Calculated properties

| crystal | case | functional | remark | result |
|---|---|---|---|---|
| clean Pt(111) | C atom (in C6H18HfN3; bonded to 3 H and N; one of 6 alike) of the adsorbed product of the step Hf(NMe2)4 → Hf(NMe2)3* + NMe2*, adsorbed at a surface density of 0.94 × 10¹⁴ per cm² | r2SCAN+rVV10 | the program warned about the relaxation's electronic state; the product may have lower forms | min. C-H bond distance 1.09 Å; C-H bond length (max) 1.10 Å; C-N bond distance 1.45 Å; height along the surface normal, measured from the adsorbate-free slab's topmost heavy atom 5.0 Å |
| clean Ir(111) | C atom (in C8H24N4Ta; bonded to 3 H and N; one of 8 alike) of the adsorbed product of the step Ta(NMe2)5 → Ta(NMe2)4* + NMe2*, adsorbed at a surface density of 0.98 × 10¹⁴ per cm² | r2SCAN+rVV10 | the product may have lower forms | min. C-H bond distance 1.09 Å; C-H bond length (max) 1.10 Å; C-N bond distance 1.47 Å; height along the surface normal, measured from the adsorbate-free slab's topmost heavy atom 2.8 Å |
| monoclinic HfO₂(1̄11) fluorinated to 18.3 F atoms/nm² | C atom (bonded to 3 H and C, and to Hf of the surface) of intact adsorbed AlMe2(OiPr), adsorbed at a surface density of 0.76 × 10¹⁴ per cm² | r2SCAN+rVV10 | the surface is metastable, as it has a lower form; a bond of the surface opens | min. C-H bond distance 1.09 Å; C-H bond length (max) 1.10 Å; d(C–C) 1.52 Å; C(adsorbate)-Hf(surface) bond distance 2.85 Å; height along the surface normal, measured from the adsorbate-free slab's topmost heavy atom 2.3 Å |
| bare (0001) face of beta-Si₃N₄ | C atom (bonded to 3 H and N; C-N 1.49 Å; one of 6 alike) of intact adsorbed Ti(NMe2)4, adsorbed at a surface density of 0.67 × 10¹⁴ per cm² | r2SCAN+rVV10 | the surface is metastable, as it has a lower form; at best metastable, as a reacted form is lower | min. C-H bond distance 1.09 Å; C-H bond length (max) 1.10 Å; height along the surface normal, measured from the adsorbate-free slab's topmost heavy atom 1.9 Å |
| (010) β-Ga₂O₃ hydroxylated to 5.8 bridging and 5.8 terminal OH/nm² | C atom (in C4H13N2OSn; bonded to 3 H and N; one of 4 alike) of the adsorbed product of the step O-Sn(NMe2)3* + H2O → O-Sn(NMe2)2(OH)* + HNMe2 (earlier: Sn(NMe2)4 binds at O-H and loses NMe2 as HNMe2), adsorbed at a surface density of 0.73 × 10¹⁴ per cm² | r2SCAN+rVV10 | the product may have lower forms | min. C-H bond distance 1.09 Å; C-H bond length (max) 1.10 Å; C-N bond distance 1.45 Å; height along the surface normal, measured from the adsorbate-free slab's topmost heavy atom 2.9 Å |
| clean Si(100)-p(2×2) with buckled dimers | C atom (bonded to 3 H and N; one of 4 alike) of intact adsorbed Hf(NEtMe)4, adsorbed at a surface density of 0.42 × 10¹⁴ per cm² | r2SCAN+rVV10 | - | min. C-H bond distance 1.09 Å; C-H bond length (max) 1.10 Å; C-N bond distance 1.46 Å; height along the surface normal, measured from the adsorbate-free slab's topmost heavy atom 4.7 Å |
| uncovered, distorted (100) face of TaN in its cubic phase | C atom (in CH3; bonded to 3 H, and to Ta of the surface) of reacted CH3F (split into CH3 (on Ta) and F (on Ta)), adsorbed at a surface density of 0.65 × 10¹⁴ per cm² | r2SCAN+rVV10 | the thin slab distorts; the surface is metastable, as it has a lower form; other products may be lower | min. C-H bond distance 1.09 Å; C-H bond length (max) 1.10 Å; C(adsorbate)-Ta(surface) bond distance 2.19 Å; height along the surface normal, measured from the adsorbate-free slab's topmost heavy atom 1.7 Å |
| bare a-Al₂O₃ | C atom (in CH3; bonded to 3 H, and to Al of the surface) of reacted SiMe3(NMe2) (split into C4H12NSi (on Al and O) and CH3 (on Al)), adsorbed at a surface density of 0.90 × 10¹⁴ per cm² | r2SCAN+rVV10 | one small patch, and a learned potential made the glass; other products may be lower | min. C-H bond distance 1.09 Å; C-H bond length (max) 1.10 Å; C(adsorbate)-Al(surface) bond distance 1.97 Å; height along the surface normal, measured from the adsorbate-free slab's topmost heavy atom 1.6 Å |
| bare InP(110) | C atom (bonded to 3 H and N; one of 8 alike) of intact adsorbed Hf(NMe2)4, coverage 0.68 per nm² | r2SCAN+rVV10 | - | min. C-H bond distance 1.09 Å; C-H bond length (max) 1.10 Å; C-N bond distance 1.47 Å; height along the surface normal, measured from the adsorbate-free slab's topmost heavy atom 1.9 Å |
| clean Mo(110) | C atom (bonded to 3 H and Zn, and to Mo of the surface) of intact adsorbed ZnMe2, adsorbed at a surface density of 0.89 × 10¹⁴ per cm² | r2SCAN+rVV10 | at best metastable, as a reacted form is lower | min. C-H bond distance 1.09 Å; C-H bond length (max) 1.10 Å; C-Zn bond distance 1.99 Å; C(adsorbate)-Mo(surface) bond distance 2.69 Å; height along the surface normal, measured from the adsorbate-free slab's topmost heavy atom 2.8 Å |
| bare W(110) | C atom (in C4H12N2Ti; bonded to 3 H and N; one of 4 alike) of the adsorbed product of the step Ti(NMe2)3* → Ti(NMe2)2* + NMe2* (earlier: Ti(NMe2)4 dissociates at its bond to NMe2), coverage 0.88 per nm² | r2SCAN+rVV10 | the product may have lower forms | min. C-H bond distance 1.09 Å; C-H bond length (max) 1.10 Å; C-N bond distance 1.47 Å; height along the surface normal, measured from the adsorbate-free slab's topmost heavy atom 3.2 Å |
| pristine (101) facet of anatase TiO₂ | C atom (in C2H6N; bonded to 3 H and N; one of 4 alike) of the adsorbed product of the step Hf(NMe2)3* → Hf(NMe2)2* + NMe2* (earlier: Hf(NMe2)4 dissociates at its bond to NMe2), adsorbed at a surface density of 0.86 × 10¹⁴ per cm² | r2SCAN+rVV10 | the product may have lower forms | min. C-H bond distance 1.09 Å; C-H bond length (max) 1.10 Å; C-N bond distance 1.46 Å; height along the surface normal, measured from the adsorbate-free slab's topmost heavy atom 1.8 Å |